First-principles data

Compound  Symmetry  System  Method  Remark  Result
hydroxyl-covered α-Al₂O₃(0001) bearing 5.1 bridging and 5.1 terminal OH per nm²  -  surface O atom (bonded to H and Al; level with the surface's top heavy atom; one of 7 alike)  r2SCAN on r2SCAN+rVV10 geometries  -  Bader charge of O (ground state) -1.44 e; Bader charge of O (with the core hole, counting its charge) -0.96 e
silanol-terminated SiO₂ (α-cristobalite, (101) face) with 4.9 single ≡Si–OH sites per nm²  -  surface O atom (bonded to Si, and to Ta of the adsorbate; 0.3 Å below the adsorbate-free surface's top heavy atom) beside the adsorbed product of the step Ta-O-H* + HfCl4 → Ta-O-HfCl3* + HCl (earlier: TaCl5 binds at O-H and loses Cl as HCl, then H2O replaces the grafted group's Cl with OH, releasing HCl (four times)), at a coverage of 0.61/nm²  r2SCAN on r2SCAN+rVV10 geometries  the product may have lower forms  Bader charge of O (ground state) -1.41 e; Bader charge of O (with the core hole, counting its charge) -0.82 e
hydroxylated m-ZrO₂(1̄11) at a bridging OH coverage of 4.5 nm⁻²  -  O atom (in C4H13N2OZr; bonded to H and Zr, and to Zr of the surface) of the adsorbed product of the step O-Zr(NMe2)3* + H2O → O-Zr(NMe2)2(OH)* + HNMe2 (earlier: Zr(NMe2)4 binds at O-H and loses NMe2 as HNMe2), at a coverage of 0.75/nm²  r2SCAN on r2SCAN+rVV10 geometries  the product may have lower forms  Bader charge of O (ground state) -1.33 e; Bader charge of O (with the core hole, counting its charge) -0.84 e; adsorbate's gain of Bader electrons with the core hole (which overstates the charge transfer) 0.22
OH-terminated amorphous HfO₂ (6.7 OH nm⁻²)  -  O atom (in CO2; bonded to C, and to Hf of the surface) of reacted CO2 (turned into CHO3 (with OH from the slab, on Hf)), at a coverage of 0.84/nm²  r2SCAN on r2SCAN+rVV10 geometries  one small patch, and a learned potential made the glass; other products may be lower  Bader charge of O (ground state) -1.28 e; Bader charge of O (with the core hole, counting its charge) -0.73 e; adsorbate's gain of Bader electrons with the core hole (which overstates the charge transfer) 0.35
clean amorphous InGaZnO₄ surface  -  surface O atom (bonded to Ga and In; level with the surface's top heavy atom; one of 2 alike)  r2SCAN on r2SCAN+rVV10 geometries  one small patch, and a learned potential made the glass  Bader charge of O (ground state) -1.15 e; Bader charge of O (with the core hole, counting its charge) -0.70 e; range of the initial-state O 1s shifts over the like atoms (highest less lowest) 0.08 eV
wurtzite ZnO  P63mc  vacancy of O, charge +2, atom: O with 4 Zn at 1.90 to 2.01 Å, 3.2 Å from the defect  DFT-r2SCAN  -  Bader charge of O (ground state) -1.26 e; change in the Bader charge of O (from the perfect crystal) 0.01 e
0.25 ML O(fcc)/Ir(111)-(2×2)  -  surface O atom (bonded to 2 Ir, and to Si of the adsorbate; 0.5 Å above the adsorbate-free surface's top heavy atom) beside intact adsorbed SiH2, at a coverage of 0.98/nm²  r2SCAN on r2SCAN+rVV10 geometries  at best metastable, as a reacted form is lower; a bond of the surface opens  Bader charge of O (ground state) -1.20 e; Bader charge of O (with the core hole, counting its charge) -0.84 e
monoclinic HfO2(010) between TiN(001) electrodes with 3.7 more O per nm²  -  O atom (bonded to 1 Ti at 1.98 Å and 2 Hf at 2.05 to 2.20 Å; 2.0 Å into the monoclinic HfO2(010) from the electrode's outer plane) in a stack  DFT-r2SCAN  one small model of the interface  Bader charge of O (ground state) -1.32 e; gain of electrons on the atom with a core hole (in the bands within about 1 eV of the Fermi level) 0.00